We ran PBE on GeSi2C3 in P3m1 and found that its lattice constant a is 3.149 Å and its lattice constant c is 7.971 Å.
When a slab cut parallel to the (110) plane of zinc oxide (about 10 Å thick) is calculated with PBE, the lattice constant a is 3.266 Å, the lattice constant b is 4.619 Å, the mean distance to the nearest neighbour is 1.951 Å and the height between the outermost atoms is 8.218 Å.
We ran PBE+D3(BJ) on Cl replacing Se (site 2 of 6) in ordered Ta0.5Nb0.5S0.5Se1.5 in P3m1, #156 (1 in 18) and found that its lattice constant a is 3.384 Å, its lattice constant c is 24.51 Å, its mean distance from the doped site to its 3 nearest neighbours is 2.540 Å and its change in volume per atom is -0.044 %.
When NdOI in P4/nmm, #129 is calculated with PBE+D3(BJ), the lattice constant a is 4.044 Å, the lattice constant c is 8.913 Å, the density is 6.544 g/cm³, the mean distance to the nearest neighbour is 2.682 Å and the mean spacing of the layers is 8.913 Å. As measured, it has a = 4.056, c = 9.183 Å (PbFCl type).
We ran PBE on ordered In0.25Sc0.25Al0.5N in Pm, #6 and found that its lattice constant a is 5.446 Å, its lattice constant b is 3.323 Å, its lattice constant c is 5.707 Å, its density is 4.337 g/cm³, its mean distance to the nearest neighbour is 1.957 Å and its mean distance from Sc to its 4 nearest neighbours is 2.076 Å.
When ordered Hf0.5Zr0.5O2 in I-4m2, #119 is calculated with PBEsol, the lattice constant a is 3.991 Å, the lattice constant c is 10.59 Å, the density is 6.570 g/cm³, the mean distance to the nearest neighbour is 2.060 Å and the mean distance from Hf to its 6 nearest neighbours is 2.079 Å.
When a (10-10) film of CrSb (about 10 Å thick) is calculated with PBE, the lattice constant a is 4.021 Å, the lattice constant b is 5.882 Å, the mean distance to the nearest neighbour is 2.727 Å and the height between the outermost atoms is 9.268 Å.
When Se substituting for P in NbP in I41md (10% Se) is calculated with r2SCAN, the lattice constant a is 3.350 Å, the lattice constant c is 11.47 Å, the mean distance from the doped site to its 6 nearest neighbours is 2.598 Å and the change in volume per atom is 1.005 %.
When ZnGeN2 in R-3m is calculated with PBE, the lattice constant a is 2.991 Å and the lattice constant c is 15.28 Å.
We ran r2SCAN on ZrSiC2 in P6_3mc, #186 and found that its lattice constant a is 3.307 Å and its lattice constant c is 11.25 Å.
We ran r2SCAN on Sb replacing Hg in stannite HgCu2SiTe4 (1 in 4) and found that its lattice constant a is 6.257 Å, its lattice constant c is 11.64 Å, its mean distance from the doped site to its 4 nearest neighbours is 2.996 Å and its change in volume per atom is 1.686 %.
We ran PBE+D3(BJ) on ReMoS4 in Pmma, #51 and found that its lattice constant a is 12.06 Å, its lattice constant b is 3.110 Å, its lattice constant c is 5.445 Å, its density is 6.674 g/cm³, its mean distance to the nearest neighbour is 2.388 Å and its mean spacing of the layers is 6.030 Å.
We ran PBE on Ge replacing Al in AlB2P3 in Cmc2_1, #36 (1 in 12) and found that its lattice constant a is 10.35 Å, its lattice constant b is 5.954 Å, its lattice constant c is 5.599 Å, its mean distance from the doped site to its 4 nearest neighbours is 2.385 Å and its change in volume per atom is -0.072 %.
When Al5CuMoW in P4/mmm, #123 is calculated with PBE, the lattice constant a is 3.787 Å and the lattice constant c is 8.247 Å.
We ran r2SCAN on MgHgSeTe in R3m and found that its lattice constant a is 4.448 Å, its lattice constant c is 21.68 Å, its density is 5.787 g/cm³, its mean distance to the nearest neighbour is 2.692 Å and its shortest distance between two atoms is 2.640 Å.
When Al replacing Si (site 1 of 2) in α-silicon nitride in P31c, #159 (1 in 12) is calculated with PBE, the lattice constant a is 7.861 Å, the lattice constant c is 5.668 Å, the mean distance from the doped site to its 4 nearest neighbours is 1.847 Å and the change in volume per atom is 1.577 %.